DFT results

| Compound | Symmetry | Case | Method | Remark | Formation energy from the elements [eV atom⁻¹] |
|---|---|---|---|---|---|
| W$_{5}$Mo | Cmmm | - | PET-MAD-S 1.6 (machine-learned potential) | - | 0.00 |
| rhombohedral Sb$_{2}$Se$_{3}$ | R$\bar{3}$m | freestanding sheet, 1 layer | PET-MAD-S 1.6+D3(BJ) (machine-learned potential) | - | -0.22 |
| GeSi$_{2}$N$_{4}$ | P2$_{1}$/m | - | DFT-PBE | doubtful: it includes the strain energy of another functional's geometry | -0.72 |
| MgZnO$_{2}$ | R$\bar{3}$m | - | DFT (LDA) | doubtful: it includes the strain energy of another functional's geometry | -2.32 |
| ScTiBiAlO$_{6}$ | R3 | - | SevenNet-0 (machine-learned potential) | - | -2.59 |
| Hf$_{3}$ZrS$_{2}$Se$_{4}$Te$_{2}$ | - | freestanding sheet | optB88-vdW | doubtful: it includes the strain energy of another functional's geometry | -1.28 |
| LiMgCo$_{12}$P$_{8}$ | P$\bar{6}$m2 | - | DFT-PBE | - | -0.66 |
| GeBiSbTe4 | No. 160 | 2D slab, 1L | vdW-DF-cx | doubtful: it includes the strain energy of another functional's geometry | -0.10 |